[DFT (r2SCAN)] rhombohedral CdGa2SiO6 (space group R3, no. 146): atomic volume = 10 Å^3/atom
[HISS] monoclinic Pt5S (space group C2/m, no. 12): atomic volume = 15 Å^3/atom